SnSiGe2 in R3m, neutral Ge interstitial, 28-atom cell; PBEsol; density of states N(E) averaged over approximately EF ± 0.4 eV 0.167 states/eV per atom
HgBa2CuO4 in P4/mmm, Au substituting for Cu, 1 in 4; LDA; density of states N(E) averaged over approximately EF ± 0.4 eV 0.125 states/eV per atom
Au in Fm-3m; PW91+SOC; density of states N(E) averaged over approximately EF ± 0.4 eV 0.330 states/eV per atom
Sn in P6_3/mmc, hexagonal, Sb_Sn center (site 1 of 2), doped with 12.5% antimony; LDA; density of states N(E) averaged over approximately EF ± 0.4 eV 0.323 states/eV per atom
NiFeB2 in Amm2, orthorhombic, V_B^{×} center (site 2 of 2), 24 atoms per supercell; PBEsol; density of states N(E) averaged over approximately EF ± 0.4 eV 0.492 states/eV per atom; near-EF spin polarization -13.38 %; net spin magnetization integrated over the cell 4.54 μB; largest single-site spin moment (m_max) 1.061 μB
Pd2GeSi in P2_1/m, monoclinic, Zn_Si center, doped with 12.5% zinc; PBE; density of states N(E) averaged over approximately EF ± 0.4 eV 0.254 states/eV per atom
CsCl-type PdAl; vdW-DF-C09; density of states N(E) averaged over approximately EF ± 0.4 eV 0.302 states/eV per atom
CuO in P4_2/mmc, tetragonal, F_O center, site fraction 1/16; PBE; density of states N(E) averaged over approximately EF ± 0.4 eV 0.612 states/eV per atom